{"compound": "SiO2 on pseudomorphic Si0.75Ge0.25(001) with the in-plane lattice constant of Si", "system": "Si dangling bond (backed by two Si and one Ge, a model of the Pb1 centre) near the interface, 1.0 Å into the Si0.75Ge0.25 from interface 1, total charge 0, reaction: Si-H + HCl → Si-Cl + H2", "method": "r²SCAN+rVV10", "remark": "one path at one site in one model; not checked against measurements", "EIS − [E(neutral passivated site) + E(HCl, gas)] [eV]": 0.34, "ΔETS relative to a lone neutral passivated DB and HCl gas [eV]": 1.45, "EFS relative to isolated neutral passivated site + HCl(g) [eV]": 0.53, "reaction energy from isolated reactants to isolated products [eV]": -0.13}